According to r2SCAN, Ru3Pd2Ge2Si3 [Cmmm] (at 4.5 GPa) has a lattice parameter along the a axis of 4.211 angstrom, a unit-cell parameter b of 21.25 angstrom, a unit-cell edge length c of 2.958 angstrom, a density of 9.356 g/cm3, a mean nearest-neighbor separation of 2.556 angstrom and a minimum first-shell distance around Si of 2.551 angstrom.